First-principles data

Ge, substitutional S dopant adjacent to a substitutional C dopant (S_{Ge}–C_{Ge}), at the measured lattice, charge +1, spin 1/2, about C3v symmetry, nucleus: Ge with 4 Ge at 2.44 to 2.46 Å, 3.52 Å from the atom with the most spin, mean of 3 alike / r2SCAN on HSE06 geometries (remark: the isotropic part lacks core polarization) / isotropic ⁷³Ge hyperfine coupling a -14.0 MHz / axial ⁷³Ge hyperfine coupling b (A∥ = a + 2b) -2.37 MHz
quartz-type GeO2, Ge-site Ti (Ti_{Ge}), charge +1, spin 1/2, about C1 symmetry, nucleus: Ge with 4 O at 1.73 to 1.76 Å, 4.36 Å from the atom with the most spin / HSE (remark: a lower, rearranged state exists; the isotropic part lacks core polarization) / isotropic ⁷³Ge hyperfine coupling a 0.83 MHz / axial ⁷³Ge hyperfine coupling b (A∥ = a + 2b) -0.02 MHz
hexagonal La2O3 (P-3m1), Ge on La's site next to Si on La's site, charge -1, spin 1/2, about C1 symmetry, nucleus: Ge with 2 O at 1.91 to 1.95 Å, part of the defect and with the most spin / DD-PBE0 on HSE06 geometries (remark: this charge is never the stable one; the isotropic part lacks core polarization) / isotropic ⁷³Ge hyperfine coupling a 34.7 MHz / axial ⁷³Ge hyperfine coupling b (A∥ = a + 2b) -26.5 MHz
zinc-blende SiGe, vacant Si site adjacent to Si-site Ga (Va_{Si}–Ga_{Si}), an ordered alloy, charge 0, spin 1/2, about C1 symmetry, nucleus: Ge with 2 Si at 2.43 to 2.45 Å and 1 Ga at 2.56 Å, 3.63 Å from the atom with the most spin / DD-PBE0 on HSE06 geometries (remark: the isotropic part lacks core polarization) / isotropic ⁷³Ge hyperfine coupling a -40.5 MHz / axial ⁷³Ge hyperfine coupling b (A∥ = a + 2b) -2.27 MHz
AlN, Al-site Ge adjacent to N-site C (Ge_{Al}–C_{N}), charge -1, spin 1/2, about Cs symmetry, nucleus: Ge with 1 C at 1.91 Å and 3 N at 2.02 to 2.05 Å, part of the defect and with the most spin / DD-PBE0 on HSE06 geometries (remark: this charge is never the stable one; the isotropic part lacks core polarization) / isotropic ⁷³Ge hyperfine coupling a -504 MHz / axial ⁷³Ge hyperfine coupling b (A∥ = a + 2b) -10.2 MHz
monoclinic ZrO2, Zr-site Ta adjacent to Zr-site Ge (Ta_{Zr}–Ge_{Zr}), charge 0, spin 1/2, about C1 symmetry, nucleus: Ge with 3 O at 1.84 to 1.86 Å, part of the defect and with the most spin / DD-PBE0 on HSE06 geometries (remark: this charge is never the stable one; the isotropic part lacks core polarization) / isotropic ⁷³Ge hyperfine coupling a -1049 MHz / axial ⁷³Ge hyperfine coupling b (A∥ = a + 2b) -15.3 MHz
alpha-Al2O3 (R-3c), Ge on Al's site next to N on O's site, charge -1, spin 1/2, about C1 symmetry, nucleus: Ge with 1 N at 1.79 Å and 4 O at 1.98 to 2.21 Å, part of the defect and with the most spin / HSE (remark: this charge is never the stable one; the isotropic part lacks core polarization) / isotropic ⁷³Ge hyperfine coupling a -1298 MHz / axial ⁷³Ge hyperfine coupling b (A∥ = a + 2b) -11.8 MHz
beta-Ga2O3 (C2/m), Ge on Ga's site next to Mg on Ga's site, charge +1, spin 1/2, on the Ga site with 4 O at a mean 1.84 Å and the Ga site with 6 O at a mean 2.00 Å, about C1 symmetry, nucleus: Ge with 4 O at 1.73 to 1.77 Å, part of the defect, 3.71 Å from the atom with the most spin / DD-PBE0 on HSE06 geometries (remark: the isotropic part lacks core polarization) / isotropic ⁷³Ge hyperfine coupling a 0.24 MHz / axial ⁷³Ge hyperfine coupling b (A∥ = a + 2b) -0.05 MHz
cubic Y2O3 (Ia-3), Ge on Y's site next to interstitial O, charge 0, spin 1/2, on the Y site with 6 O at a mean 2.28 Å, about C1 symmetry, nucleus: Ge with 4 O at 1.75 to 1.81 Å, part of the defect, 3.83 Å from the atom with the most spin / PBEsol on HSE06 geometries (remark: this charge is never the stable one; the isotropic part lacks core polarization) / isotropic ⁷³Ge hyperfine coupling a -18.5 MHz / axial ⁷³Ge hyperfine coupling b (A∥ = a + 2b) -1.38 MHz